At the PET-MAD-S 1.6 (machine-learned potential) level, W4TeS7 in Pm (remark: doubtful: it includes the strain energy of another functional's geometry) shows a formation energy referenced to the Pmn21 phases of WTe2 and WS2 of -9.133 meV per atom.